Computed values

a-InGaZnO4, O atom (bonded to 1 In, 1 Ga and 2 Zn; 2.99 Å from the defect) at an O vacancy holding one H (charge -1; as H on metal; the missing O was bonded to 2 In and 2 Zn; nearest metals Zn at 1.6 Å, Zn at 2.2 Å, In at 2.3 Å, In at 2.6 Å and Zn at 3.1 Å) | LAK on r²SCAN geometries (remark: such values missed their lab check; a learned potential made the glass; it may ionize in a larger cell; metals trap two of the electrons, and in HSE06 such forms are almost never as stable as charge +1; includes a lasting rearrangement of the glass) | oxygen-17 quadrupolar coupling C_Q: -3.05 MHz
α-quartz silicon(IV) oxide in P3221, H_i-C_O complex, charge 0, C1 symmetry, local vibrational mode: the 2nd highest of 2, a bend or wag of H across its bond to C, in a phonon gap | HSE06 at r²SCAN's lattice (remark: its lab check passed, but had no case like this) | harmonic vibrational wavenumber: 924 cm-1